Calculated properties

DFT-LDA gives RbAgO2 in Pmmm an average volume per atom of 16.0 Å³/atom. DFT (r2SCAN) gives Cu3Au-type Cu3Pt an average volume per atom of 12.5 Å³/atom.